Computed values

Task: estimate the r2SCAN result for the 121Sb nuclear gamma resonance (NGR) spectrum of Ca2RhIrSb2 in Ibam.
Answer: δ_IS (Sb, rel. to InSb) 1.82 mm/s, Sb quadrupole coupling constant 4.51 mm/s, V_zz(Sb) -10.3 ×10²¹ V/m² and EFG asymmetry parameter η at the Sb site 0.10